Calculated properties

HSE06 with a spin-orbit shift predicts that PbBi2Te4 on PtSTe (remark: unreliable, as it has next to no gap) has a calculated lower sheet's gap of 1.230 eV and a calculated upper sheet's gap of 0.449 eV.

HSE06 with a spin-orbit shift predicts that monolayer SnSe stacked on monolayer PbI2 has a calculated lower sheet's gap of 2.450 eV and a calculated upper sheet's gap of 1.510 eV.